First-principles data

We ran r²SCAN on an O atom (bonded to 3 In and 1 Zn; 3.50 Å from the defect) at interstitial H (charge +1; as a hydroxyl; nearest metals In at 2.6 Å, In at 2.7 Å, In at 2.8 Å, In at 2.9 Å and In at 3.0 Å) in amorphous oxide of In and Zn in the atomic ratio 2:1 (remark: not checked against measurements; a learned potential made the glass; without the cell's charged background, about 0.2 eV higher per unit of positive charge; with the core hole its sign may differ) and found that its O 1s XPS binding energy shift (initial-state approximation) referenced to the mean of all O sites in the defect-free film is 0.62 eV and its change in the atom's initial-state O 1s binding energy on introducing the defect is 0.18 eV.

We ran r²SCAN on an O atom (neighbours Ga at 1.84 Å (which has 5 O), Ga at 1.89 Å (5 O), Ga at 2.01 Å (6 O)) in amorphous In-Ga-Zn oxide (In:Ga:Zn = 1:4:1) (defect-free, quenched sample 3) (remark: not checked against measurements; a learned potential made the glass) and found that its O 1s XPS binding energy shift (initial-state approximation) referenced to the mean of all O sites in the defect-free film is -0.51 eV.

When an O atom (bonded to 2 In and 1 Zn; to 2 In, 1 Ga and 1 Zn without the defect; 2.49 Å from the defect) at an O vacancy (charge +2; the missing O was bonded to 1 In and 3 Zn; nearest metals Zn at 2.0 Å, Zn at 2.5 Å, In at 2.5 Å, Zn at 2.9 Å and Zn at 3.2 Å) in amorphous InGaZnO4 of low density (4.75 g/cm³) is calculated with r²SCAN (remark: not checked against measurements; a learned potential made the glass; without the cell's charged background, about 0.2 eV higher per unit of positive charge; with the core hole its sign may differ), the O 1s XPS binding energy shift (initial-state approximation) referenced to the mean of all O sites in the defect-free film is 0.06 eV and the change in the atom's initial-state O 1s binding energy on introducing the defect is -0.12 eV.

We ran r²SCAN on an O atom (bonded to 3 In and 1 Ga; to 2 In and 1 Ga without the defect; 2.55 Å from the defect) at interstitial H (charge -1; as H on metal; nearest metals In at 1.7 Å, Ga at 2.6 Å, In at 2.8 Å, In at 3.0 Å and In at 3.4 Å) in amorphous In-Ga oxide (In:Ga = 2:1) (remark: not checked against measurements; a learned potential made the glass; usually not the lowest form at this charge; includes a lasting rearrangement of the glass; without the cell's charged background, about 0.2 eV higher per unit of positive charge; with the core hole its sign may differ) and found that its O 1s XPS binding energy shift (initial-state approximation) referenced to the mean of all O sites in the defect-free film is -0.65 eV and its change in the atom's initial-state O 1s binding energy on introducing the defect is -0.16 eV.